DFT results

Bi2CoHf6 (P-62m), +1.5% biaxial strain parallel to (0001)
functional: PBE
strain component in the direction normal to (0001): -1.218 %

tungsten(IV) sulfide (P63/mmc), +3.6% biaxial strain parallel to (0001)
functional: PBE+D3(BJ)
strain component in the direction normal to (0001): -1.118 %

CV2 (P-3m1), +2.25% biaxial strain parallel to (0001)
functional: PBEsol
strain component in the direction normal to (0001): -1.002 %

InGaNSb (R3m), +1% biaxial strain in the (0001) plane
functional: PBEsol
strain component in the direction normal to (0001): -0.669 %

21R-carborundum, +2% biaxial strain parallel to (0001)
functional: PBEsol
strain component in the direction normal to (0001): -0.403 %

CdGe2I6 (P-3m1), +2% biaxial strain parallel to (0001)
functional: rev-vdW-DF2
strain component in the direction normal to (0001): -1.475 %

CuPbZr (P63/mmc), +1.2% biaxial strain parallel to (0001)
functional: PBE
strain component in the direction normal to (0001): -1.092 %

Hg5S3SeTe (R3m), -4.5% biaxial strain parallel to (0001)
functional: PBEsol
strain component in the direction normal to (0001): 4.301 %

SSb2SeTe (R3m), +1.5% biaxial strain parallel to (0001)
functional: PBE+D3(BJ)
strain component in the direction normal to (0001): -1.592 %

Hg6S2Se3Te (P3m1), +1% biaxial strain parallel to (0001)
functional: r2SCAN
strain component in the direction normal to (0001): -0.863 %

Sc3GaN4 (R-3m), -1.2% biaxial strain in the (0001) plane
functional: PBEsol
strain component in the direction normal to (0001): 0.570 %

MoSeTe (P-3m1), +3% biaxial strain parallel to (0001)
functional: PBE+D3(BJ)
strain component in the direction normal to (0001): -1.264 %

Sn6S (P-31c), +1% biaxial strain in the (0001) plane
functional: rev-vdW-DF2
strain component in the direction normal to (0001): -0.851 %

BBr3Ca3N2 (R32), +3% biaxial strain parallel to (0001)
functional: r2SCAN
strain component in the direction normal to (0001): -2.097 %

In3GaO6 (R3), -3% biaxial strain in the (0001) plane
functional: PBEsol
strain component in the direction normal to (0001): 3.140 %

AlAsBN (R3m), -0.75% biaxial strain parallel to (0001)
functional: PBEsol
strain component in the direction normal to (0001): 0.224 %